First-principles data

## Mg₃Ir₂Cu (space group C2/m, monoclinic), gold on the iridium site, 1 out of 8
MACE-MPA-0 (machine-learned potential) results
substitution energy E_sub: -0.6 eV

## Nb3Mo3SnGe (space group R3), Sb substituting for Sn, 1 in 4
r²SCAN+SOC results
substitution energy E_sub: -0.2 eV